Computed values

Q: What does r2SCAN on r2SCAN+rVV10 geometries give for a surface N atom (bonded to 2 Si, and to Si of the adsorbate; 0.3 Å below the adsorbate-free surface's top heavy atom) beside reacted trisilylamine (split into H6NSi3 (on N and Si) and 3 × H (on Si)) on bare (0001) face of beta-Si$_3$N$_4$ (surface coverage 0.67 nm⁻²) (remark: the surface is metastable, as it has a lower form; other products may be lower)?
A: The Bader charge on N in the ground state is -2.29 e and the final-state partial charge on N from Bader analysis, including the charge of the core hole is -1.72 e.